First-principles data

thallium magnesium fluoride (TlMgF3) (P63/mmc) was studied in r2SCAN, where its bulk modulus equals 70 GPa.